AgAuK2S2 (space group C2/m, No. 12); SevenNet-l3i5 (machine-learned potential); enthalpy of formation: -0.71 eV atom⁻¹